Calculated properties

Within DFT (LDA), fcc Cu Σ5 (310)[001] symmetric tilt grain boundary with Ru segregant (substituting for Cu, 1.24 solute atoms per nm²) (remark: the functionals differ on the solute's moment) is found to have a magnetic moment of the Ru solute of 0.00 μ_B.